Calculated properties

## amorphous In-Ga oxide (In:Ga = 3:1), In atom (bonded to 5 O; 3.78 Å from the defect) at interstitial H (charge +1; as a hydroxyl; nearest metals Ga at 2.4 Å, In at 2.5 Å, Ga at 2.5 Å, In at 2.5 Å and In at 2.6 Å)
DFT (r2SCAN) results
remark: not checked against measurements; a learned potential made the glass; the structure isn't a minimum in HSE06; without the cell's charged background, about 0.2 eV higher per unit of positive charge; with the core hole its sign may differ
initial-state In 1s binding-energy shift (relative to its element's mean in the defect-free film): 0.17 eV
initial-state In 1s binding-energy shift (relative to the same atom without the defect): 0.09 eV

## HCl dissolved in water, singlet
ωB97M-V/SMD//B3LYP-D4 with no outer waters results
HOMO energy: -11.769 eV
LUMO energy (may be a diffuse state): 1.449 eV
continuum solvation energy: -6.5 kJ/mol
dipole moment: 1.48 D